DFT results

Mg₅Zn₂O₇ (magnesium zinc oxide) (R3̄m, #166), ε_[112̄0] = +4.5%, uniaxial by rigid-ion Morse (force field) => strain energy 14.04 meV atom⁻¹, longitudinal stress in uniaxial tension (+) or compression (−) 10.28 GPa
MoWS4 (P-6m2), +0.5% biaxial strain in the (0001) plane by PET-OMat-S+D3(BJ) (machine-learned potential) => strain energy 0.673 meV atom⁻¹, average in-plane stress (tensile positive) 1.266 GPa
BiSbSe3, sheet, +3% biaxial strain in its plane by PET-OMat-S (machine-learned potential) => strain energy 12.04 meV atom⁻¹, average in-plane stress (tensile positive) 2.059 N/m
RbCaInP₂ (rubidium calcium indium phosphide) (P4̄m2, #115), (001) in-plane biaxial strain of +1.2% by MACE-MPA-0 (machine-learned potential) => strain energy 1.222 meV atom⁻¹, average in-plane stress (tensile positive) 0.461 GPa